Simulation summary

At the r²SCAN molecular dynamics level, the recoil ejection of Cu from the surface of initially clean Cu(110) surface with Cl at a coverage of 11.2 × 10¹⁴ cm⁻² (kick along the outward normal to the Cu atom, which has 3 Cu-Cu and 3 Cu-Cl bonds to the surface and lies 0.84 Å below the highest atom, 0.72 nm² cell at 0 K, one trajectory after a recoil of 4.862 eV, the departing fragment being the kicked atoms with any ligands that hung on them, less any that have broken away) shows a rise of the departing fragment (at 155.77 fs) of 3.52 Å, a rise of the departing fragment (at 200.43 fs) of 4.00 Å and a rise of the departing fragment (at 262.94 fs) of 4.50 Å.
According to r²SCAN molecular dynamics, the recoil ejection of ZrCl from the surface of chlorine-modified monoclinic ZrO2(-111) (formerly bare, O substituted by 2 Cl, 3.0 per nm²) (collective outward surface-normal recoil of 21.91 eV on ZrCl with its co-shared ligands, 4 Zr-O, 1 Zr-Cl and 1 Cl-Zr substrate bonds, Zr 2.35 Å below the highest atom, 1.33 nm² cell, 0 K, one trajectory, ejecta = kicked atoms and ligands that came along, less those that separated) has a rise of the departing fragment (at 9.17 fs) of 0.52 Å, a rise of the departing fragment (at 19.05 fs) of 1.04 Å, a rise of the departing fragment (at 29.54 fs) of 1.55 Å, a rise of the departing fragment (at 40.68 fs) of 2.03 Å, a rise of the departing fragment (at 54.04 fs) of 2.52 Å and a rise of the departing fragment (at 70.72 fs) of 3.04 Å.
At the r²SCAN molecular dynamics level, the recoil ejection of HfCl from the surface of HCl-modified a-HfO2 (0.8 HCl per nm² added to the bare surface) (E_recoil = 25.37 eV applied to HfCl as a whole along the outward surface normal, 5 Hf-O surface bonds, Hf 2.21 Å below the topmost atom, 1.19 nm² cell, 0 K, single trajectory, desorbing fragment = kicked atoms and any ligands dragged along, minus those lost) (remark: may be off, as the trajectory didn't conserve energy well; a learned potential made the glass) shows a rise of the departing fragment (at 11.8 fs) of 0.56 Å, a rise of the departing fragment (at 22.3 fs) of 1.03 Å, a rise of the departing fragment (at 34.3 fs) of 1.52 Å, a rise of the departing fragment (at 47.8 fs) of 2.02 Å, a rise of the departing fragment (at 62.8 fs) of 2.51 Å and a rise of the departing fragment (at 80.8 fs) of 3.03 Å.
According to r²SCAN molecular dynamics, the recoil ejection of SiF2 from the surface of low-quartz SiO2(0001) slab, 9.7 geminal silanols per nm², after OH → F exchange at 6.3 per nm² (E_recoil = 17.77 eV applied to SiF2 as a whole along the outward surface normal, 2 Si-O surface bonds, Si 1.28 Å below the topmost atom, 1.44 nm² cell, 0 K, single trajectory, desorbing fragment = kicked atoms and any ligands dragged along, minus those lost) (remark: may be off, as the trajectory didn't conserve energy well) has a rise of the departing fragment (at 278.23 fs) of 3.51 Å and a rise of the departing fragment (at 344.23 fs) of 4.01 Å.